Computed values

The Ti–Zr complex (Ti_{Hf}–Zr_{Hf}) in polar orthorhombic hafnium(IV) oxide (Pca2_1) (charge +1, spin 1/2, about C1 symmetry, nucleus: Hf with 7 O at 2.02 to 2.22 Å, 3.16 Å from the atom with the most spin) was studied in r2SCAN on HSE06 geometries (remark: a lower, rearranged state exists; the electron may be partly the host's own), where its N↑ − N↓ in the atom's Voronoi cell equals -0.004 electrons. Within DD-PBE0 on HSE06 geometries, the Al–Au complex (Al_{Si}–Au_{Si}) in elemental silicon (Si) (charge 0, spin 1, about C3v symmetry, nucleus: Si with 4 Si at 2.35 to 2.36 Å, 5.94 Å from the atom with the most spin, mean of 6 alike) (remark: the ground state is unsure) is found to have a N↑ − N↓ in the atom's Voronoi cell of 0.031 electrons. Substitutional Y on the Sn site in rutile tin(IV) oxide (charge 0, spin 1/2, about Cs symmetry, nucleus: Sn with 6 O at 2.03 to 2.08 Å, 4.96 Å from the atom with the most spin, mean of 2 alike) was studied in r2SCAN on HSE06 geometries, where its N↑ − N↓ in the atom's Voronoi cell equals 0.000 electrons. Within hybrid DFT (HSE06), Ti on Al's site next to Zn on Al's site in wurtzite AlN (P63mc) (charge -1, spin 1/2, about Cs symmetry, nucleus: Al with 4 N at 1.85 to 1.90 Å, 3.19 Å from the atom with the most spin, mean of 2 alike) is found to have a N↑ − N↓ in the atom's Voronoi cell of 0.004 electrons, a s-orbital spin population in the atom's PAW sphere of 0.001 electrons and a p contribution to the site's PAW-sphere spin magnetisation of 0.002 electrons. Within hybrid DFT (HSE06), the Ca–P complex (Ca_{Ga}–P_{N}) in gallium mononitride (GaN) (charge 0, spin 1/2, about C3v symmetry, nucleus: P with 3 Ga at 2.23 Å and 1 Ca at 2.61 Å, part of the defect and with the most spin) is found to have a N↑ − N↓ in the atom's Voronoi cell of 0.634 electrons, a s-orbital spin population in the atom's PAW sphere of 0.012 electrons, a p contribution to the site's PAW-sphere spin magnetisation of 0.369 electrons and a d-projected spin magnetization within the atom's PAW sphere of 0.001 electrons. Within r2SCAN on HSE06 geometries, substitutional W on the Ga site in beta-gallium sesquioxide (charge 0, spin 3/2, on the Ga site with 6 O at a mean 2.00 Å, about Cs symmetry, nucleus: W with 6 O at 2.07 to 2.14 Å, part of the defect and with the most spin) is found to have a N↑ − N↓ in the atom's Voronoi cell of 2.226 electrons. The C–K complex (C_{O}–K_{i}) in α-quartz silicon(IV) oxide (charge +1, spin 1, about C1 symmetry, nucleus: C with 2 Si at 1.82 Å and 1 K at 2.75 Å, part of the defect and with the most spin) was studied in r2SCAN on HSE06 geometries, where its N↑ − N↓ in the atom's Voronoi cell equals 1.683 electrons. Sr on La's site next to interstitial H in hexagonal La2O3 (P-3m1) (charge -1, spin 1/2, about Cs symmetry, nucleus: La with 7 O at 2.35 to 2.74 Å, 4.84 Å from the atom with the most spin, mean of 2 alike) was studied in DD-PBE0 on HSE06 geometries (remark: this charge is never the stable one), where its N↑ − N↓ in the atom's Voronoi cell equals 0.003 electrons.